Calculated properties

PBEsol ΔSCF on r²SCAN+rVV10 geometries predicts that a Hf atom (in C9H24HfN3; bonded to 3 N, and to 3 O of the surface) of the adsorbed product of the step Hf(NEtMe)4 → Hf(NEtMe)3* + NEtMe* on clean m-HfO2(-111) (coverage 0.76 per nm²) (remark: not checked against measurements; the product may have lower forms; less sure for a transition metal in a compound) has a Hf 4f7/2 BE shift (ref. Hf bound to 4 N in gaseous TEMAH) of 1.00 eV.